Computed values

Compound & System & Theory & Remark & Result \\
\hline
interstitial H in amorphous In-W-O with an In/W atomic ratio of 5/1 & 165-atom cell, configuration 2 & HSE06 (relaxed in HSE06) + transition-state theory with r²SCAN prefactors & a learned potential made the glass; the activation energy is too high, to judge by measurements on In-Ga-Zn oxides & Arrhenius activation energy of the defect diffusivity (q = +1, 100–400 °C) 1.68 eV; log10 of the diffusion pre-exponential factor D$_{0}$ in cm²/s, charge state +1, 100 to 400 °C -0.7 \\
O vacancy in amorphous In–Ga–O with a cation ratio In:Ga of 1:2 & 180-atom cell, configuration 4 & HSE06 (relaxed in HSE06) + transition-state theory with r²SCAN prefactors & a learned potential made the glass; not checked against measurements; corrected for the glass's own relaxation & Arrhenius activation energy of the defect diffusivity (q = +2, 100–400 °C) 1.42 eV; log10 of the diffusion pre-exponential factor D$_{0}$ in cm²/s, charge state +2, 100 to 400 °C -0.7 \\
interstitial H in amorphous In-Hf oxide (In:Hf = 5:1) & 155-atom sample no. 6 & r²SCAN + transition-state theory & a learned potential made the glass; the activation energy is too high, to judge by measurements on In-Ga-Zn oxides & Arrhenius activation energy of the defect diffusivity (q = +1, 100–400 °C) 1.57 eV; log10 of the diffusion pre-exponential factor D$_{0}$ in cm²/s, charge state +1, 100 to 400 °C 0.2 \\
interstitial H in amorphous Sn-Zn oxide (Sn:Zn = 1:2) & 154-atom sample no. 2 & r²SCAN + transition-state theory & a learned potential made the glass; the activation energy is too high, to judge by measurements on In-Ga-Zn oxides & Arrhenius activation energy of the defect diffusivity (q = +1, 100–400 °C) 1.01 eV; log10 of the diffusion pre-exponential factor D$_{0}$ in cm²/s, charge state +1, 100 to 400 °C -0.7 \\
interstitial H in amorphous In-Si oxide (In:Si = 5:1) & 155-atom sample no. 6 & HISS + transition-state theory with r²SCAN prefactors & a learned potential made the glass; the activation energy is too high, to judge by measurements on In-Ga-Zn oxides & Arrhenius activation energy of the defect diffusivity (q = +1, 100–400 °C) 1.63 eV; log10 of the diffusion pre-exponential factor D$_{0}$ in cm²/s, charge state +1, 100 to 400 °C -2.0 \\
interstitial H in amorphous In-Sn-O with an In/Sn atomic ratio of 5/1 & 155-atom cell, configuration 1 & DD-PBE0 + transition-state theory with r²SCAN prefactors & a learned potential made the glass; the activation energy is too high, to judge by measurements on In-Ga-Zn oxides & Arrhenius activation energy of the defect diffusivity (q = +1, 100–400 °C) 1.27 eV; log10 of the diffusion pre-exponential factor D$_{0}$ in cm²/s, charge state +1, 100 to 400 °C -2.2 \\
H interstitial in 3:1:2 (In:Sn:Zn) amorphous In-Sn-Zn oxide & 145-atom cell, configuration 2 & DD-PBE0 + transition-state theory with r²SCAN prefactors & a learned potential made the glass; the activation energy is too high, to judge by measurements on In-Ga-Zn oxides & Arrhenius activation energy of the defect diffusivity (q = +1, 100–400 °C) 0.96 eV; log10 of the diffusion pre-exponential factor D$_{0}$ in cm²/s, charge state +1, 100 to 400 °C -2.2 \\
interstitial H in amorphous In-Ti-O with an In/Ti atomic ratio of 5/1 & 155-atom cell, configuration 3 & HSE06 (relaxed in HSE06) + transition-state theory with r²SCAN prefactors & a learned potential made the glass; the activation energy is too high, to judge by measurements on In-Ga-Zn oxides & Arrhenius activation energy of the defect diffusivity (q = +1, 100–400 °C) 1.29 eV; log10 of the diffusion pre-exponential factor D$_{0}$ in cm²/s, charge state +1, 100 to 400 °C -1.9 \\
interstitial H in amorphous In-Ge-O with an In/Ge atomic ratio of 5/1 & 155-atom cell, configuration 5 & DD-PBE0 + transition-state theory with r²SCAN prefactors & a learned potential made the glass; the activation energy is too high, to judge by measurements on In-Ga-Zn oxides & Arrhenius activation energy of the defect diffusivity (q = +1, 100–400 °C) 1.17 eV; log10 of the diffusion pre-exponential factor D$_{0}$ in cm²/s, charge state +1, 100 to 400 °C -2.2 \\
interstitial H in amorphous In2O3 (in cells of 150 atoms) & 150-atom cell, configuration 4 & HSE06 + transition-state theory with r²SCAN prefactors & a learned potential made the glass; the activation energy is too high, to judge by measurements on In-Ga-Zn oxides & Arrhenius activation energy of the defect diffusivity (q = +1, 100–400 °C) 1.22 eV; log10 of the diffusion pre-exponential factor D$_{0}$ in cm²/s, charge state +1, 100 to 400 °C -1.3 \\